Na₂Ba₂In (I4/mmm); DFT (r2SCAN); D_calc: 3.35 g/cc; E_hull (compound itself excluded from the hull): 4 meV per atom; cohesive energy: 1.98 eV per atom; density of states at the Fermi level: 0.72 per eV per atom